Calculated properties

α-cristobalite SiO2(101) with 4.9 single silanols per nm², band of the symmetric Ru-C stretch of C bonded to O and Ru (one mode per cell) at the reacting site before the step O-Ru(C5H5)(CO)2* + H2O → O-Ru(OH)(CO)2* + CpH (earlier: RuCpEt(CO)2 binds at O-H and loses Et as C2H6), 1.6 nm² cell / rev-vdW-DF2 (remark: not checked against measurements; less sure, as it couples to atoms that were held) / infrared intensity (per cell, field normal to the surface): 0.0 km/mol